Q: What does r2SCAN + T-matrix and Boltzmann transport give for a Ni_{C} center in 4H-silicon carbide (4H crystal with 1E20 cm-3 defects of charge +2, Ni shifted off the k-type C site as in a vacancy-interstitial complex, carrier-phonon scattering omitted, orientation-averaged) (remark: this method missed its lab check on dopants that give free carriers; the defect's scattering is probably a little low)?
A: The κ_L (300 K, boundary MFP 20 nm) is 22.2 W/(m·K), the κ_L (300 K, boundary MFP 100 nm) is 41.4 W/(m·K) and the κ_L (300 K, boundary MFP 1000 nm) is 63.5 W/(m·K).

Task: estimate the HSE06 (partly with r2SCAN force constants) + T-matrix and Boltzmann transport result for a Sn_{C} center in diamond (carbon) (charge-neutral) (remark: the same calculation in r2SCAN missed its lab check; from a small supercell, whose images affect the defect strongly).
Answer: k_L (300 K, defect conc. 1e17 cm⁻³) 2570 W/(m·K), 300 K lattice thermal conductivity at a defect density of 1E18 cm-3 2360 W/(m·K), phonon contribution to the thermal conductivity at 300 K with 1 × 10¹⁹ defects per cm³ 1570 W/(m·K) and k_ph (300 K, defect conc. 1e20 cm⁻³) 502 W/(m·K)

Q: What does HSE06 (partly with r2SCAN force constants) + T-matrix and Boltzmann transport give for a Sb_{Ga} center in indium gallium zinc oxide (R3m, No. 160) (ordered cell, neutral defect density 1e20 cm⁻³) (remark: the same calculation in r2SCAN missed its lab check; the real, disordered material conducts heat much less well)?
A: The in-plane (⊥ c) lattice thermal conductivity at 300 K is 17.8 W/(m·K) and the κ_ph(300 K) along c is 13.7 W/(m·K).

Q: What does HSE06 (partly with r2SCAN force constants) + T-matrix and Boltzmann transport give for V_O in monoclinic zirconia (threefold-coordinated O site, +2 charge state, free-carrier scattering neglected, defect concentration 1×10²⁰ cm⁻³, directionally averaged) (remark: the same calculation in r2SCAN missed its lab check on dopants that give free carriers; the defect's scattering is probably a little low; the host's anharmonic force constants fit less well than usual; a lower structure may have been missed; this charge state may not be the stable one)?
A: The κ_L (300 K, boundary MFP 20 nm) is 4.49 W/(m·K), the κ_L (300 K, boundary MFP 100 nm) is 6.50 W/(m·K) and the κ_L (300 K, boundary MFP 1000 nm) is 8.68 W/(m·K).

Task: estimate the PBEsol (partly with r2SCAN force constants) + T-matrix and Boltzmann transport result for a Ga_{Al} center in sapphire (alumina) (defect charge -2, Ga in a relaxed off-site position, scattering by free carriers excluded, 1e20 defects per cm³, mean over crystal directions) (remark: the same calculation in r2SCAN missed its lab check on dopants that give free carriers; the defect's scattering is probably a little low; may not be converged in the phonon mesh).
Answer: lattice thermal conductivity at 300 K with defect scattering from force-constant changes only 27.5 W/(m·K)

Task: estimate the r2SCAN + T-matrix and Boltzmann transport result for a H_{N} center in w-aluminum nitride (H relaxed into a vacancy–H_i-like complex with q = -2, phonon–electron scattering omitted, directional avg.) (remark: this method missed its lab check on dopants that give free carriers; the defect's scattering is probably a little low; its structure depends on the supercell's size).
Answer: k_L (300 K, defect conc. 1e17 cm⁻³) 344 W/(m·K), 300 K lattice thermal conductivity at a defect density of 1E18 cm-3 337 W/(m·K), phonon contribution to the thermal conductivity at 300 K with 1 × 10¹⁹ defects per cm³ 286 W/(m·K), k_ph (300 K, defect conc. 1e20 cm⁻³) 149 W/(m·K) and κ_lat(300 K) at a defect concentration of 1×10²¹ cm⁻³ 52.1 W/(m·K)

Q: What does HSE06 (partly with r2SCAN force constants) + T-matrix and Boltzmann transport give for an I_{As} center in ZB gallium arsenide (charge state +2, free-carrier scattering neglected) (remark: the same calculation in r2SCAN missed its lab check on dopants that give free carriers; the defect's scattering is probably a little low)?
A: The k_L (300 K, defect conc. 1e17 cm⁻³) is 46.1 W/(m·K), the 300 K lattice thermal conductivity at a defect density of 1E18 cm-3 is 45.5 W/(m·K), the phonon contribution to the thermal conductivity at 300 K with 1 × 10¹⁹ defects per cm³ is 40.5 W/(m·K), the k_ph (300 K, defect conc. 1e20 cm⁻³) is 24.4 W/(m·K) and the κ_lat(300 K) at a defect concentration of 1×10²¹ cm⁻³ is 9.71 W/(m·K).

Q: What does HSE06 (partly with r2SCAN force constants) + T-matrix and Boltzmann transport give for Ga on Ge's site in diamond-cubic Ge (Fd-3m) (charge -1, no free-carrier scattering, 1e20 defects/cm³) (remark: the same calculation in r2SCAN missed its lab check on dopants that give free carriers)?
A: The κ_L (300 K, defect mass perturbation only) is 66.5 W/(m·K) and the lattice thermal conductivity at 300 K with defect scattering from force-constant changes only is 61.7 W/(m·K).

Task: estimate the r2SCAN + T-matrix and Boltzmann transport result for V_Ga in monoclinic gallium oxide (Ga tetrahedral site, q = -3, defect density 1e20 cm⁻³, without phonon–carrier scattering, orientation-averaged) (remark: this method missed its lab check on dopants that give free carriers; the defect's scattering is probably a little low; the change in the bonds probably reaches beyond the atoms calculated; a lower structure may have been missed; this charge state may not be the stable one).
Answer: κ_L (300 K, boundary MFP 20 nm) 4.83 W/(m·K), κ_L (300 K, boundary MFP 100 nm) 7.31 W/(m·K) and κ_L (300 K, boundary MFP 1000 nm) 10.9 W/(m·K)

Task: estimate the HSE06 (partly with r2SCAN force constants) + Boltzmann transport (3- and 4-phonon scattering) result for rock-salt magnesium oxide (remark: not checked against measurements).
Answer: κ_L (300 K, isotopically pure) 62.1 W/(m·K)